DFT results

- 2D heterostructure HgI2/PbBi2Te4: r2SCAN+rVV10 interface binding energy 10.1 meV/Å^2, interlayer distance d 3.65 Å, interface dipole potential step 0.00420 eV
- InP(100) (F-43m) covered by K2MgH4(001) (I4/mmm), lattice match 2: r2SCAN+rVV10 shortest nearest-neighbour distance across the interface 1.43 Å, interfacial dipole energy -4.43 eV
- Tl(0001) (P63/mmc) covered by NbRh3(111) (Pm-3m): r2SCAN+rVV10 work of separation per unit area 2.36 J/m^2, shortest nearest-neighbour distance across the interface 2.67 Å, ΔΦ (NbRh3 relative to Tl) 1.51 eV
- PtIn2(111) (Fm-3m) covered by Pt(100) (Fm-3m), lattice match 3: r2SCAN+rVV10 work of separation per unit area 3.06 J/m^2, shortest nearest-neighbour distance across the interface 2.53 Å, ΔΦ (Pt relative to PtIn2) 1.58 eV
- SiO2(10-10) (P3221)/AlP(110) (F-43m) heterointerface: r2SCAN+rVV10 with HSE06 band edges valence band offset of SiO2 with respect to AlP -2.73 eV, conduction band offset of SiO2 with respect to AlP 2.87 eV
- ZnSe2(100) (Pa-3) covered by NdOBr(001) (P4/nmm): r2SCAN+rVV10 work of separation per unit area 0.203 J/m^2, shortest nearest-neighbour distance across the interface 3.42 Å, interfacial dipole energy -0.129 eV
- SrHCl(001) (P4/nmm) covered by BiSe2(100) (C2/m): r2SCAN+rVV10 work of separation per unit area 0.323 J/m^2, shortest nearest-neighbour distance across the interface 2.97 Å, interfacial dipole energy -0.565 eV
- BaMgF4(010) (Cmc21) covered by NiSb2(110) (Pnnm): r2SCAN+rVV10 shortest nearest-neighbour distance across the interface 2.83 Å, interfacial dipole energy 0.192 eV
- P213 CoSi(110) on P4/nmm BaHBr(001), fit 2: r2SCAN+rVV10 (remark: this method failed a lab check: work of separation) work of separation per unit area 0.274 J/m^2
- CaO(100) (Fm-3m) covered by La(0001) (P63/mmc): r2SCAN+rVV10 shortest nearest-neighbour distance across the interface 2.59 Å, interfacial dipole energy 2.43 eV
- Hg0.25Mg0.75S0.875Te0.125/GaAs0.25P0.375Sb0.375 interface, coherently strained to (110)-oriented InP: HSE06 + SOC (remark: this method failed a lab check: barrier for electrons) conduction band offset of GaAs0.25P0.375Sb0.375 with respect to Hg0.25Mg0.75S0.875Te0.125 -0.0332 eV
- MgO(100) (Fm-3m)/YN(100) (Fm-3m) heterointerface: r2SCAN+rVV10 with HSE06 band edges valence band offset of MgO with respect to YN -2.70 eV, conduction band offset of MgO with respect to YN 2.93 eV
- R-3m RbTmS2(10-14) on P63/mmc WSe2(0001): r2SCAN+rVV10 work of separation per unit area 0.326 J/m^2, shortest nearest-neighbour distance across the interface 3.50 Å, interfacial dipole energy -0.318 eV
- monoclinic Sr3Al2As4 (C2/c, no. 15): r2SCAN+rVV10 incompressibility 51 GPa
- Co2Si(001) (Pnma) contact on B6As(10-11) (R-3m): r2SCAN+rVV10 with HSE06 band edges (remark: this method failed a lab check: a barrier's change between two metals on one substrate) n-type Schottky barrier 1.58 eV, p-type Schottky barrier 1.81 eV
- InP(100) (F-43m) covered by BaNbO3(100) (Pm-3m), lattice match 2: r2SCAN+rVV10 (remark: this method failed a lab check: work of separation) work of separation per unit area 1.35 J/m^2